We ran r²SCANh on ordered AlAs0.875Sb0.125 (space group P-4m2) and found that its calculated minimum direct band gap is 1.869 eV.